First-principles data

Q: What does DFT-LDA give for the P_N defect in ordered W₀.₅Mo₀.₅N (P6₃/mmc, #194) (1 in every 16 substituted) (remark: doubtful: it includes the strain energy of another functional's geometry)?
A: The energy of substitution is 2.6 eV.

Task: estimate the DFT (r2SCAN) result for Sb substituting for V in a sheet of VSe2 (under +1.6% of biaxial strain in its plane, 1 in 12) (remark: not the ground state; doubtful: it includes the strain energy of another functional's geometry).
Answer: energy of substitution 2.8 eV

Q: What does DFT (PBEsol) give for the As_Ge defect (site 3 of 3) in Si₂CGe (P1, #1) (1 in every 6 substituted)?
A: The energy of substitution is 0.0 eV.

Task: estimate the DFT (PBE) result for the Ge_As defect (site 2 of 6) in GaAl₅As₆ (Cm, #8) (1 in every 18 substituted).
Answer: energy of substitution 1.7 eV

Task: estimate the revTPSS result for the Al_Si defect (site 1 of 4) in ZrTi₂PtSi₄ (Pm, #6) (1 in every 16 substituted) (remark: doubtful: it includes the strain energy of another functional's geometry).
Answer: energy of substitution 0.3 eV

Task: estimate the DFT (PBE) result for the Hf_Ti defect in TiTaNbC₃ (P3m1, #156) (1 in every 4 substituted).
Answer: energy of substitution -0.1 eV

Task: estimate the PBEsol+D3(BJ) result for the Pb_Al defect (site 2 of 3) in ordered Ga₀.₅Al₁.₅O₃ (R3, #146) (1 in every 12 substituted) (remark: doubtful: it includes the strain energy of another functional's geometry).
Answer: energy of substitution 7.9 eV

Task: estimate the DFT (PBE) result for the Ga_W defect (site 2 of 4) in ordered WSe₁.₂₅Te₀.₇₅ (P3m1, #156) (1 in every 12 substituted) (remark: doubtful: it includes the strain energy of another functional's geometry).
Answer: energy of substitution 2.4 eV

Task: estimate the DFT-LDA result for As substituting for S (next to 3 Cd and 1 Hg) in CdHgS2 (R3m) (1 in 14) (remark: doubtful: it includes the strain energy of another functional's geometry).
Answer: energy of substitution 2.1 eV

Q: What does PET-OMat-S (machine-learned potential) give for the Bi_Te defect in a sheet of Sb₂Se₂Te (1 in every 7 substituted)?
A: The energy of substitution is 1.3 eV.

Task: estimate the PET-OMat-S (machine-learned potential) result for Ag substituting for Pt in MnPt2Ni9 (P2/m) (1 in 4).
Answer: energy of substitution 1.1 eV

Task: estimate the PET-OMat-S (machine-learned potential) result for W substituting for Ti in C54 TiSi2 (Fddd) (1 in 12).
Answer: energy of substitution 0.5 eV